DFT results

We ran r²SCAN+rVV10 on Au(111) on MgAl2O4(001) (spinel structure) and found that its separation between the metal and substrate slabs is 2.64 Å. When Nb(110) on BeO(10−10) (wurtzite structure) is calculated with r²SCAN+rVV10, the separation between the metal and substrate slabs is 2.37 Å. We ran r²SCAN+rVV10 on CuPd (110) in contact with PbF2 (111) (fluorite structure) and found that its separation between the metal and substrate slabs is 2.06 Å. When Ag(111) on CaO(001) (rock salt structure) is calculated with r²SCAN+rVV10, the separation between the metal and substrate slabs is 2.83 Å.